Calculations on the Mo-W-Cr compound MoWCr10 [Pmma] (2 + 2 superlattice) with r2SCAN yield a volume of 12.1 Å³ per atom. With PBEsol, we obtain for the In-Cu-Ir compound In2Cu5Ir5 [P2/c] (2 + 2 superlattice) a volume of 14.2 Å³ per atom. With PBEsol, we obtain for GeSnC [I41md] a volume of 18.3 Å³ per atom. Calculations on IrPtAl2 [Fm-3m] (1 + 1 superlattice) with HSE06 yield a volume of 13.9 Å³ per atom.